[r2SCAN + spin-orbit coupling] Bi2(SeO3)3 (P21/c), holes (remark: The holes are so heavy that they may hop rather than move in bands, which the calculation assumes): Seebeck coefficient at 600 K and a carrier concentration of 1e+18 cm⁻³ = 771 uV/K, Seebeck coefficient at 600 K and a carrier concentration of 1e+19 cm⁻³ = 573 uV/K, Seebeck coefficient at 600 K and a carrier concentration of 1e+20 cm⁻³ = 374 uV/K, Seebeck coefficient at 600 K and a carrier concentration of 1e+21 cm⁻³ = 176 uV/K
[r2SCAN+rVV10] SrCaMgSbP (Cmc2_1), at a temperature of 300 K: 100 × F_cubic/F_harmonic at classical thermal displacements = 18, Γ_4ph as a percentage of Γ_total for heat-carrying phonons = 4, wave-like tunneling share of κ_L in percent = 3
[r2SCAN + spin-orbit coupling] Cu2ZrTeSeS (C2/m) (remark: The undoped crystal's own electrons and holes change the coefficient by 10 μV/K or more up to 10¹⁹ per cm³ at 600 K and up to 10¹⁹ at 900 K, and the second set's often at heavier doping and lower temperature too. Those values hang on the gap, and on giving electrons and holes the same relaxation time. r2SCAN usually makes a gap too narrow. HSE06 gives these bands a gap of 0.70 eV): intrinsic conductivity normalised by the scattering time τ along the axis of highest σ at room temperature = 0.019 ×10¹⁸ per Ω m s, intrinsic conductivity normalised by the scattering time τ along the axis of highest σ at 600 K = 0.83 ×10¹⁸ per Ω m s, intrinsic conductivity normalised by the scattering time τ along the axis of highest σ at 900 K = 3.5 ×10¹⁸ per Ω m s, second-largest principal value of intrinsic σ/τ at room temperature = 0.0043 ×10¹⁸ per Ω m s, second-largest principal value of intrinsic σ/τ at 600 K = 0.19 ×10¹⁸ per Ω m s, second-largest principal value of intrinsic σ/τ at 900 K = 0.81 ×10¹⁸ per Ω m s
[r²SCAN] Ag2HgSiS4 (Pmn2_1): vibrational free energy at 50 K = 35 meV per atom, vibrational free energy at 100 K = 29 meV per atom, vibrational free energy at 200 K = 5 meV per atom, vibrational free energy at 298 K = -28 meV per atom, vibrational free energy at 600 K = -173 meV per atom, vibrational free energy at 1000 K = -422 meV per atom